protolytic elimination of HCl from SnCl4 + H2O2 to form Sn(OOH)Cl3 in the gas phase by ωB97X-D3(BJ) => d(Sn-Cl) for the reacting bond of reactant 1 2.28 angstrom, Sn–Cl Mayer bond order in the first reactant (reacting bond) 1.04, Hirshfeld charge of Sn in the first reactant 0.56 e, internuclear distance of the reacting H–O bond in the second reactant 0.97 angstrom, Mayer bond order in reactant 2 of the H–O bond involved in the reaction 0.98
SnCl2 + CH3 → SnCl + CH3Cl TS (abstraction, gas phase), doublet path by ωB97X-D3(BJ) => breaking tin–chlorine bond distance 2.43 angstrom, Mayer bond order (MBO) of the Sn–Cl bond being broken 0.85, forming C–Cl bond length 2.17 angstrom, Mayer bond order (MBO) of the C–Cl bond being formed 0.43
activated complex in the gas-phase protolytic reaction between Sn(OH)Cl3 and H2O that yields Sn(OH)2Cl2 and HCl, singlet path by ωB97X-D3(BJ) => breaking tin–chlorine bond distance 2.91 angstrom, Mayer bond order (MBO) of the Sn–Cl bond being broken 0.36, breaking hydrogen–oxygen bond distance 1.28 angstrom, Mayer bond order (MBO) of the H–O bond being broken 0.34, forming Sn–O bond length 2.03 angstrom, Mayer bond order (MBO) of the Sn–O bond being formed 0.71
protolytic elimination of HCl from SnCl2 + HI to form SnClI in the gas phase by ωB97X-D3(BJ) => d(Sn-Cl) for the reacting bond of reactant 1 2.35 angstrom, Sn–Cl Mayer bond order in the first reactant (reacting bond) 1.01, Hirshfeld charge of Sn in the first reactant 0.49 e, internuclear distance of the reacting H–I bond in the second reactant 1.61 angstrom, Mayer bond order in reactant 2 of the H–I bond involved in the reaction 0.99